Cs3H2I [P-3m1, #164] was studied in r²SCAN+rVV10, where its CBM effective mass equals 0.53 m₀.

Within r²SCAN+rVV10, CsTbGeS4 [P2_1, #4] is found to have a CBM effective mass of 1.20 m₀.

Ca2ScRuO6 [P21/c] was studied in DFT-r2SCAN, where its CBM effective mass equals 1.00 m₀.

Sr2BN2F [Pnma, #62] was studied in DFT-r2SCAN, where its CBM effective mass equals 0.47 m₀.

tin(II) sulfate [P-1, #2] was studied in r²SCAN+rVV10, where its CBM effective mass equals 1.80 m₀.

PbHgI2 [R3m, #160] was studied in r²SCAN+rVV10, where its CBM effective mass equals 0.33 m₀.

Within DFT-r2SCAN, Ca3Ga4O9 [Cmm2, #35] is found to have a CBM effective mass of 0.39 m₀.

Within DFT-r2SCAN, Na2MgSiO4 [Pna2_1, #33] is found to have a CBM effective mass of 0.46 m₀.

Within r²SCAN+rVV10, Rb3Ag3MgCl8 [R-3m, #166] is found to have a CBM effective mass of 0.40 m₀.

Within r²SCAN+rVV10, C20H10O2 [C2/c, #15] is found to have a CBM effective mass of 10.00 m₀.

Within DFT-r2SCAN, ilmenite-type sodium niobium oxide [R-3, #148] is found to have a CBM effective mass of 2.30 m₀.

NaMg2(SO3)2(OH)·H2O [P-1, #2] was studied in r²SCAN+rVV10, where its CBM effective mass equals 3.10 m₀.

Within r²SCAN+rVV10, C14H13N3O [P2_1, #4] is found to have a CBM effective mass of 7.90 m₀.

Within r²SCAN+U, Fr2MnV2O6Br2 [Cmm2, #35] is found to have a CBM effective mass of 22.00 m₀.

BaLu2Te4 [Pnma] was studied in r²SCAN+rVV10, where its CBM effective mass equals 0.39 m₀.

Within DFT-r2SCAN, RbCaPO4 [P2_1/m, #11] is found to have a CBM effective mass of 0.51 m₀.